{"compound": "glassy InGaZnO4", "system": "O atom (bonded to 2 In, 1 Ga and 1 Zn; 3.78 Å from the defect) at interstitial H (charge -1; as H on metal; nearest metals Zn at 1.8 Å, Ga at 1.8 Å, In at 2.1 Å, In at 2.7 Å and Zn at 3.1 Å)", "method": "DFT-r2SCAN", "remark": "not checked against measurements; a learned potential made the glass; usually not the lowest form at this charge; without the cell's charged background, about 0.2 eV higher per unit of positive charge; with the core hole its sign may differ", "initial-state chemical shift of the O 1s binding energy from its mean in the defect-free film [eV]": -0.10, "ΔEB(O 1s, initial state) with respect to the same site in the defect-free cell [eV]": -0.27}
{"compound": "amorphous oxide of In and Ga in the atomic ratio 1:1", "system": "O atom (neighbours Ga at 1.88 Å (which has 3 O), In at 2.12 Å (6 O), In at 2.17 Å (6 O); 3.1 Å from the defect) at an O vacancy (charge 0; the missing O was bonded to 1 In and 2 Ga; nearest metals Ga at 1.5 Å, Ga at 1.6 Å, In at 2.3 Å, In at 3.5 Å and Ga at 3.6 Å)", "method": "DFT-r2SCAN", "remark": "not checked against measurements; a learned potential made the glass; includes a lasting rearrangement of the glass; with the core hole its sign may differ", "initial-state chemical shift of the O 1s binding energy from its mean in the defect-free film [eV]": -0.22, "ΔEB(O 1s, initial state) with respect to the same site in the defect-free cell [eV]": -0.26}
{"compound": "a-In–Ga–Zn–O with cation ratio In:Ga:Zn = 4:1:1", "system": "O atom (bonded to 2 In and 2 Ga; 2.94 Å from the defect) at an O vacancy holding one H (charge +1; as H on metal; the missing O was bonded to 3 In and 1 Ga; nearest metals In at 2.2 Å, In at 2.3 Å, Zn at 2.8 Å, In at 2.8 Å and Ga at 3.3 Å)", "method": "DFT-r2SCAN", "remark": "not checked against measurements; a learned potential made the glass; without the cell's charged background, about 0.2 eV higher per unit of positive charge; with the core hole its sign may differ", "initial-state chemical shift of the O 1s binding energy from its mean in the defect-free film [eV]": 0.36, "ΔEB(O 1s, initial state) with respect to the same site in the defect-free cell [eV]": 0.01}
{"compound": "amorphous oxide of Ga and Zn in the atomic ratio 1:2", "system": "O atom (bonded to 2 Ga and 1 Zn; 2.89 Å from the defect) at an O vacancy (charge 0; the missing O was bonded to 2 Ga and 2 Zn; nearest metals Ga at 1.6 Å, Ga at 1.7 Å, Zn at 2.6 Å, Zn at 2.8 Å and Zn at 3.3 Å)", "method": "DFT-r2SCAN", "remark": "not checked against measurements; a learned potential made the glass; includes a lasting rearrangement of the glass; with the core hole its sign may differ", "initial-state chemical shift of the O 1s binding energy from its mean in the defect-free film [eV]": 0.00, "ΔEB(O 1s, initial state) with respect to the same site in the defect-free cell [eV]": -0.30}
{"compound": "amorphous oxide of In and Zn in the atomic ratio 2:1", "system": "O atom (bonded to 2 In and 2 Zn; to 1 In and 2 Zn without the defect; 3.30 Å from the defect) at an O vacancy holding two H (charge +2; as one H on metal and a hydroxyl; the missing O was bonded to 2 In and 2 Zn; nearest metals In at 2.0 Å, Zn at 2.1 Å, In at 2.7 Å, Zn at 3.3 Å and Zn at 3.4 Å)", "method": "DFT-r2SCAN", "remark": "not checked against measurements; a learned potential made the glass; without the cell's charged background, about 0.2 eV higher per unit of positive charge; with the core hole its sign may differ", "initial-state chemical shift of the O 1s binding energy from its mean in the defect-free film [eV]": -0.07, "ΔEB(O 1s, initial state) with respect to the same site in the defect-free cell [eV]": 0.14}
{"compound": "amorphous oxide of In and Zn in the atomic ratio 1:1", "system": "O atom (bonded to 4 Zn; 3.84 Å from the defect) at interstitial H (charge +1; as a hydroxyl; nearest metals Zn at 2.5 Å, Zn at 2.6 Å, Zn at 2.6 Å, Zn at 2.7 Å and Zn at 2.7 Å)", "method": "DFT-r2SCAN", "remark": "not checked against measurements; a learned potential made the glass; the structure isn't a minimum in HSE06; includes a lasting rearrangement of the glass; without the cell's charged background, about 0.2 eV higher per unit of positive charge; with the core hole its sign may differ", "initial-state chemical shift of the O 1s binding energy from its mean in the defect-free film [eV]": 0.47, "ΔEB(O 1s, initial state) with respect to the same site in the defect-free cell [eV]": 0.19}
{"compound": "amorphous oxide of In and Ga in the atomic ratio 3:1", "system": "O atom (bonded to 4 In; to 3 In without the defect; 3.73 Å from the defect) at an O vacancy holding one H (charge -1; as H on metal; the missing O was bonded to 2 In and 1 Ga; nearest metals In at 2.0 Å, In at 2.0 Å, In at 3.4 Å, In at 3.4 Å and In at 3.5 Å)", "method": "DFT-r2SCAN", "remark": "not checked against measurements; a learned potential made the glass; metals trap two of the electrons, and in HSE06 such forms are almost never as stable as charge +1; without the cell's charged background, about 0.2 eV higher per unit of positive charge; with the core hole its sign may differ", "initial-state chemical shift of the O 1s binding energy from its mean in the defect-free film [eV]": -0.28, "ΔEB(O 1s, initial state) with respect to the same site in the defect-free cell [eV]": 0.21}
{"compound": "amorphous In-Ga-Zn oxide (In:Ga:Zn = 1:1:4)", "system": "O atom (bonded to 1 Ga and 2 Zn; 3.57 Å from the defect) at interstitial H (charge -1; as a hydroxyl; nearest metals Zn at 2.4 Å, Zn at 2.6 Å, Zn at 2.6 Å, Ga at 2.7 Å and In at 2.7 Å)", "method": "DFT-r2SCAN", "remark": "not checked against measurements; a learned potential made the glass; the structure isn't a minimum in HSE06; it may ionize in a larger cell; metals trap two of the electrons, and in HSE06 such forms are almost never as stable as charge +1; without the cell's charged background, about 0.2 eV higher per unit of positive charge; with the core hole its sign may differ", "initial-state chemical shift of the O 1s binding energy from its mean in the defect-free film [eV]": -0.19, "ΔEB(O 1s, initial state) with respect to the same site in the defect-free cell [eV]": 0.28}